According to harmonic transition-state theory on RPBE//rev-vdW-DF2, H2O* + O* → 2 OH* on the Mo(110) surface has a log10 of the backward rate constant in s⁻¹ (300 °C, per site at unit coverages) of 9.2.

According to harmonic transition-state theory on r²SCAN+rVV10//rev-vdW-DF2, the dissociation of adsorbed RuH2(PF3)2 into adsorbed RuH2(PF3) and PF3 on the Al-terminated RuAl(100) surface (remark: the same calculation in rev-vdW-DF2 missed its lab check on barriers; an adsorbate has partly split) has a log10 of the backward rate constant in s⁻¹ (300 °C, per site at unit coverages) of 1.6.

At the harmonic transition-state theory on rev-vdW-DF2 level, decomposition of surface-bound CCN to surface CN and a C adatom on Si-terminated tetragonal MoSi2(112) (remark: this method missed its lab check on barriers; the surface itself rearranges) shows a log10 of the backward rate constant in s⁻¹ (300 °C, per site at unit coverages) of 5.0.

At the harmonic transition-state theory on RPBE//rev-vdW-DF2 level, the reaction Ru(EtCp)2* → Ru(EtCp)* + (EtCp)* on Ru(0001) (remark: the path may rise further; only an estimate, as no saddle converged) shows a log10 of the backward rate constant in s⁻¹ (300 °C, per site at unit coverages) of -17.8 and a log10 of the reaction probability per collision from the gas (300 °C) of -26.2.

According to harmonic transition-state theory on rev-vdW-DF2, the surface reaction AlI3* + CoCl2* ⟶ AlClI3* + CoCl* on the Al/Co-terminated CoAl(110) slab (remark: this method missed its lab check on barriers; the program warned about an electronic state; close to its periodic image, so may depend on the cell's size; only an estimate, as no saddle converged) has a log10 of the backward rate constant in s⁻¹ (300 °C, per site at unit coverages) of 12.2.

At the harmonic transition-state theory on rev-vdW-DF2 level, the reaction SiH3Cl* → SiH2Cl* + H* on Si-terminated C54-TiSi2(111) precovered with 17.6 Ti per nm² (1.36 nm² cell) (remark: this method missed its lab check on clean surfaces' barriers; the program warned about an electronic state; an adsorbed state may be short-lived; the path may rise further; only an estimate, as no saddle converged; may be too fast, as any rise to the separated fragments isn't counted; a reactant or product has no intact minimum; further bonds break past the saddle) shows a log10 of the backward rate constant in s⁻¹ (300 °C, per site at unit coverages) of -13.6.

At the harmonic transition-state theory on RPBE//rev-vdW-DF2 level, the reaction AlHCl2* → AlCl2* + H* on Ir(111) shows a log10 of the backward rate constant in s⁻¹ (300 °C, per site at unit coverages) of 12.5 and a log10 of the reaction probability per collision from the gas (300 °C) of 0.0.

According to harmonic transition-state theory on optB88-vdW//rev-vdW-DF2, Rh(CO)4* → Rh(CO)3* + CO* on Rh(111) precovered with 4.0 O atoms/nm² (1.01 nm² cell) (remark: the same calculation in rev-vdW-DF2 missed its lab check on clean surfaces' barriers; the layer rearranges into a higher form than its reference, and a lower one may exist; the search may have missed a lower arrangement of the layer) has a log10 of the backward rate constant in s⁻¹ (300 °C, per site at unit coverages) of 8.2.

According to harmonic transition-state theory on RPBE//rev-vdW-DF2, Br atom transfer from adsorbed SiHBr3 to the Si-terminated NbSi2(10-12) surface, leaving SiHBr2* (remark: a lower path, on which other bonds change too, may exist; further bonds break past the saddle) has a log10 of the backward rate constant in s⁻¹ (300 °C, per site at unit coverages) of 0.5 and a log10 of the reaction probability per collision from the gas (300 °C) of -11.2.

At the harmonic transition-state theory on r²SCAN+rVV10//rev-vdW-DF2 level, the reaction Al(CH3)3* + IrF6* → Al(CH3)3F* + IrF5* on Al/Ir-terminated IrAl(110) (remark: the same calculation in rev-vdW-DF2 missed its lab check on barriers; the barrier may be far too high, as the path may not begin at the reactant's lowest pose; only an estimate, as no saddle converged) shows a log10 of the backward rate constant in s⁻¹ (300 °C, per site at unit coverages) of -15.7.

At the harmonic transition-state theory on r²SCAN+rVV10//rev-vdW-DF2 level, the reaction TiCl4* → TiCl3* + Cl* on Al-terminated γ-TiAl(110) (remark: the same calculation in rev-vdW-DF2 missed its lab check on barriers; the energy of spin polarization is rev-vdW-DF2's; the slab's lower magnetic state isn't used) shows a log10 of the backward rate constant in s⁻¹ (300 °C, per site at unit coverages) of 11.5.

According to harmonic transition-state theory on optB88-vdW//rev-vdW-DF2, Hf(NH2)I2* → Hf(NH2)I* + I* on Hf/N-terminated HfN(100) (remark: the same calculation in rev-vdW-DF2 missed its lab check on barriers; the program warned about an electronic state) has a log10 of the backward rate constant in s⁻¹ (300 °C, per site at unit coverages) of 10.8.

At the harmonic transition-state theory on r²SCAN+rVV10//rev-vdW-DF2 level, MoO2(NH2)Cl* → MoO2(NH)Cl* + H* on the Mo/N-terminated β-Mo2N(001) surface (remark: the same calculation in rev-vdW-DF2 missed its lab check on barriers; the program warned about an electronic state) shows a log10 of the backward rate constant in s⁻¹ (300 °C, per site at unit coverages) of 2.6.

According to harmonic transition-state theory on RPBE//rev-vdW-DF2, the reaction SiI4* → SiI3* + I* on Co/Si-terminated CoSi(100) (remark: further bonds break past the saddle) has a log10 of the backward rate constant in s⁻¹ (300 °C, per site at unit coverages) of 7.7 and a log10 of the reaction probability per collision from the gas (300 °C) of 0.0.

According to harmonic transition-state theory on r²SCAN+rVV10//rev-vdW-DF2, the reaction CH2NH2* → CH2NH* + H* on Si-terminated TaSi2(10-12) (remark: the same calculation in rev-vdW-DF2 missed its lab check on barriers; the surface itself rearranges) has a log10 of the backward rate constant in s⁻¹ (300 °C, per site at unit coverages) of 1.2.

According to harmonic transition-state theory on rev-vdW-DF2, SiN* dissociation to N* and Si* on NiSi(111) with mixed Ni/Si termination (remark: this method missed its lab check on barriers; a lower minimum than the products' lies just after the saddle) has a log10 of the backward rate constant in s⁻¹ (300 °C, per site at unit coverages) of 3.2.